DFT results

Compound, Symmetry, Theory, Optical absorption edge at 1 μm⁻¹ (direct transitions only) [eV], Computed blueshift of the absorption onset from the bandgap [eV], Optical absorption edge at 10 μm⁻¹ (direct transitions only) [eV], Direct-transition absorption coefficient α(589 nm) [per μm], Limiting efficiency of a 0.5-micrometre-thick solar cell based on the direct absorption spectrum [%]
Pb2YbSbO6, C2/m, r2SCAN shifted to the HSE06 gap, 3.58, 0.17, 6.27, 0.00, 0.9